Simulation summary

At the r²SCAN+rVV10 shifted to the HSE06 gap level, PPdS [Pbcn] shows a calculated onset above band gap of 0.19 eV, an onset of direct absorption at 10 per μm of 2.39 eV, a direct absorption at 589 nm of 3.8 per μm and an efficiency of an ideal solar cell 0.5 μm thick by direct absorption of 20.2 %.
According to r²SCAN+U shifted to the HSE06 gap, RbCo(SO4)2 [P-1] has a calculated onset above band gap of 0.03 eV, an onset of direct absorption at 10 per μm of 2.87 eV, a direct absorption at 589 nm of 0.00 per μm and an efficiency of an ideal solar cell 0.5 μm thick by direct absorption of 8.0 %.
At the r²SCAN+rVV10 shifted to the HSE06 gap level, H<sub>2</sub>Rb<sub>3</sub>Sb [P-1] shows a calculated onset above band gap of 0.15 eV, an onset of direct absorption at 10 per μm of 2.82 eV, a direct absorption at 589 nm of 0.00 per μm and an efficiency of an ideal solar cell 0.5 μm thick by direct absorption of 16.0 %.
According to r²SCAN+rVV10 shifted to the HSE06 gap, Tl2YUS4 [P2/m] has a calculated onset above band gap of 0.20 eV, an onset of direct absorption at 10 per μm of 0.99 eV, a direct absorption at 589 nm of 17 per μm and an efficiency of an ideal solar cell 0.5 μm thick by direct absorption of 22.5 %.
At the r²SCAN+rVV10 shifted to the HSE06 gap level, Cs<sub>3</sub>Pm<sub>3</sub>PuS<sub>8</sub> [R-3m] (remark: 4f levels left out) shows a calculated onset above band gap of 0.24 eV, an onset of direct absorption at 10 per μm of 4.03 eV, a direct absorption at 589 nm of 0.00 per μm and an efficiency of an ideal solar cell 0.5 μm thick by direct absorption of 13.2 %.
According to r²SCAN shifted to the HSE06 gap, CsI<sub>3</sub>O<sub>13</sub>V<sub>2</sub> [Ima2] has a calculated onset above band gap of 0.03 eV, an onset of direct absorption at 10 per μm of 3.26 eV, a direct absorption at 589 nm of 0.00 per μm and an efficiency of an ideal solar cell 0.5 μm thick by direct absorption of 7.8 %.
At the r²SCAN+rVV10 shifted to the HSE06 gap level, ordered W<sub>0.25</sub>Mo<sub>0.75</sub>Te<sub>1.5</sub>Se<sub>0.5</sub> [P3m1] shows a calculated onset above band gap of 0.90 eV, an onset of direct absorption at 10 per μm of 1.61 eV, a direct absorption at 589 nm of 32 per μm and an efficiency of an ideal solar cell 0.5 μm thick by direct absorption of 5.0 %.
According to r²SCAN+rVV10 shifted to the HSE06 gap, BrPoRh [C2/m] has a calculated onset above band gap of 0.24 eV, an onset of direct absorption at 10 per μm of 1.87 eV, a direct absorption at 589 nm of 27 per μm and an efficiency of an ideal solar cell 0.5 μm thick by direct absorption of 25.9 %.
According to r²SCAN+rVV10 shifted to the HSE06 gap, Ag<sub>5</sub>Ba<sub>2</sub>Se<sub>6</sub>Y [C2/m] has a calculated onset above band gap of 0.31 eV, an onset of direct absorption at 10 per μm of 2.87 eV, a direct absorption at 589 nm of 0.34 per μm and an efficiency of an ideal solar cell 0.5 μm thick by direct absorption of 15.7 %.
According to r²SCAN+rVV10 shifted to the HSE06 gap, ordered Rb<sub>0.5</sub>Na<sub>0.5</sub>GeAs [P3m1] has a calculated onset above band gap of 0.27 eV, an onset of direct absorption at 10 per μm of 2.11 eV, a direct absorption at 589 nm of 9.8 per μm and an efficiency of an ideal solar cell 0.5 μm thick by direct absorption of 21.7 %.
At the r²SCAN shifted to the HSE06 gap level, CdO [I4/m] shows a calculated onset above band gap of 0.04 eV, an onset of direct absorption at 10 per μm of 2.24 eV, a direct absorption at 589 nm of 8.5 per μm and an efficiency of an ideal solar cell 0.5 μm thick by direct absorption of 28.5 %.
At the r²SCAN shifted to the HSE06 gap level, Cu<sub>2</sub>S<sub>3</sub>Tl<sub>2</sub> [Pnma] shows a calculated onset above band gap of 0.05 eV, an onset of direct absorption at 10 per μm of 1.41 eV, a direct absorption at 589 nm of 32 per μm and an efficiency of an ideal solar cell 0.5 μm thick by direct absorption of 26.8 %.
According to r²SCAN+rVV10 shifted to the HSE06 gap, AsBa<sub>3</sub>P [Cmmm] has a calculated onset above band gap of 0.05 eV, an onset of direct absorption at 10 per μm of 1.74 eV, a direct absorption at 589 nm of 15 per μm and an efficiency of an ideal solar cell 0.5 μm thick by direct absorption of 19.4 %.
According to r²SCAN+rVV10 shifted to the HSE06 gap, BaAgPuS3 [Cmcm] has a calculated onset above band gap of 0.26 eV, an onset of direct absorption at 10 per μm of 2.21 eV, a direct absorption at 589 nm of 3.6 per μm and an efficiency of an ideal solar cell 0.5 μm thick by direct absorption of 20.9 %.
According to r²SCAN shifted to the HSE06 gap, Sr2Mn2O4Te [Pnma] has a calculated onset above band gap of 0.86 eV, an onset of direct absorption at 10 per μm of 3.45 eV, a direct absorption at 589 nm of 0.00 per μm and an efficiency of an ideal solar cell 0.5 μm thick by direct absorption of 1.9 %.
At the r²SCAN shifted to the HSE06 gap level, Ca<sub>2</sub>O<sub>6</sub>PdSn [P2<sub>1</sub>/c] shows a calculated onset above band gap of 0.30 eV, an onset of direct absorption at 10 per μm of 3.11 eV, a direct absorption at 589 nm of 0.00 per μm and an efficiency of an ideal solar cell 0.5 μm thick by direct absorption of 7.7 %.
According to r²SCAN+rVV10 shifted to the HSE06 gap, TlRuH2F8 [C2/m] has a calculated onset above band gap of 0.11 eV, an onset of direct absorption at 10 per μm of 2.84 eV, a direct absorption at 589 nm of 0.00 per μm and an efficiency of an ideal solar cell 0.5 μm thick by direct absorption of 6.9 %.
According to r²SCAN+rVV10 shifted to the HSE06 gap, Ca<sub>2</sub>CdPSb [Cmc2<sub>1</sub>] has a calculated onset above band gap of 0.75 eV, an onset of direct absorption at 10 per μm of 2.53 eV, a direct absorption at 589 nm of 3.2 per μm and an efficiency of an ideal solar cell 0.5 μm thick by direct absorption of 14.9 %.
At the r²SCAN shifted to the HSE06 gap + spin-orbit coupling level, K<sub>2</sub>O<sub>6</sub>PuRb<sub>2</sub> [C2/m] shows a calculated onset above band gap of 0.04 eV, an onset of direct absorption at 10 per μm of 4.12 eV, a direct absorption at 589 nm of 0.00 per μm and an efficiency of an ideal solar cell 0.5 μm thick by direct absorption of 10.2 %.
At the r²SCAN+U shifted to the HSE06 gap level, CoO<sub>3</sub>Zn [P-1] shows a calculated onset above band gap of 0.04 eV, an onset of direct absorption at 10 per μm of 2.75 eV, a direct absorption at 589 nm of 0.00 per μm and an efficiency of an ideal solar cell 0.5 μm thick by direct absorption of 13.1 %.
According to r²SCAN+rVV10 shifted to the HSE06 gap, Bi<sub>2</sub>CaCdK<sub>2</sub> [Ibam] has a calculated onset above band gap of 0.12 eV, an onset of direct absorption at 10 per μm of 1.87 eV, a direct absorption at 589 nm of 29 per μm and an efficiency of an ideal solar cell 0.5 μm thick by direct absorption of 27.8 %.
According to r²SCAN+rVV10 shifted to the HSE06 gap, NpRb<sub>2</sub>Se<sub>4</sub>Y [P2/m] has a calculated onset above band gap of 0.03 eV, an onset of direct absorption at 10 per μm of 2.39 eV, a direct absorption at 589 nm of 6.3 per μm and an efficiency of an ideal solar cell 0.5 μm thick by direct absorption of 28.3 %.
At the r²SCAN+rVV10 shifted to the HSE06 gap level, BaPaRbS<sub>4</sub> [I4mm] shows a calculated onset above band gap of 0.70 eV, an onset of direct absorption at 10 per μm of 3.05 eV, a direct absorption at 589 nm of 0.00 per μm and an efficiency of an ideal solar cell 0.5 μm thick by direct absorption of 5.9 %.
According to r²SCAN+rVV10 shifted to the HSE06 gap, AgGaTe2 [P21/c] has a calculated onset above band gap of 0.14 eV, an onset of direct absorption at 10 per μm of 2.02 eV, a direct absorption at 589 nm of 13 per μm and an efficiency of an ideal solar cell 0.5 μm thick by direct absorption of 29.0 %.
At the r²SCAN shifted to the HSE06 gap level, K3MnCrO8 [R3m] shows a calculated onset above band gap of 0.13 eV, an onset of direct absorption at 10 per μm of 2.26 eV, a direct absorption at 589 nm of 0.043 per μm and an efficiency of an ideal solar cell 0.5 μm thick by direct absorption of 11.7 %.
According to r²SCAN+rVV10 shifted to the HSE06 gap, C<sub>26</sub>H<sub>34</sub>N<sub>4</sub> [P-1] has a calculated onset above band gap of 0.00 eV, an onset of direct absorption at 10 per μm of 3.84 eV, a direct absorption at 589 nm of 0.00 per μm and an efficiency of an ideal solar cell 0.5 μm thick by direct absorption of 15.5 %.
At the r²SCAN+rVV10 shifted to the HSE06 gap level, Br5AsF6 [C2/c] shows a calculated onset above band gap of 0.32 eV, an onset of direct absorption at 10 per μm of 3.42 eV, a direct absorption at 589 nm of 0.00 per μm and an efficiency of an ideal solar cell 0.5 μm thick by direct absorption of 4.7 %.
At the r²SCAN+rVV10 shifted to the HSE06 gap level, BaGa2Po4 [I422] shows a calculated onset above band gap of 1.37 eV, an onset of direct absorption at 10 per μm of 1.97 eV, a direct absorption at 589 nm of 21 per μm and an efficiency of an ideal solar cell 0.5 μm thick by direct absorption of 2.6 %.
According to r²SCAN shifted to the HSE06 gap, O<sub>6</sub>RuSrTe [P312] has a calculated onset above band gap of 0.03 eV, an onset of direct absorption at 10 per μm of 2.01 eV and an efficiency of an ideal solar cell 0.5 μm thick by direct absorption of 21.1 %.
According to r²SCAN+rVV10 shifted to the HSE06 gap, Rb2SnTe5 [I4/mcm] has a calculated onset above band gap of 0.20 eV, an onset of direct absorption at 10 per μm of 1.46 eV, a direct absorption at 589 nm of 40 per μm and an efficiency of an ideal solar cell 0.5 μm thick by direct absorption of 26.8 %.
According to r²SCAN+rVV10 shifted to the HSE06 gap, CsPbCl5 [Immm] has a calculated onset above band gap of 0.31 eV, an onset of direct absorption at 10 per μm of 2.73 eV, a direct absorption at 589 nm of 0.00 per μm and an efficiency of an ideal solar cell 0.5 μm thick by direct absorption of 11.2 %.
At the r²SCAN+U shifted to the HSE06 gap level, CrFe<sub>2</sub>O<sub>4</sub> [P4<sub>1</sub>] shows a calculated onset above band gap of 1.10 eV, an onset of direct absorption at 10 per μm of 3.05 eV, a direct absorption at 589 nm of 0.00 per μm and an efficiency of an ideal solar cell 0.5 μm thick by direct absorption of 3.6 %.